With r²SCAN + one-dimensional multiphonon theory with HSE06 coupling, we obtain for W on Ga's site in InGaZnO4 (space group P2/m) (with its cations ordered, net spin 0 μB at charge +3 and 1 μB at charge +2) (remark: the repulsion is overstated; such values missed their lab check badly, and real capture can be far faster) a direct multiphonon hole capture cross-section at 300 K, charge state +2 of 4.5e-24 cm².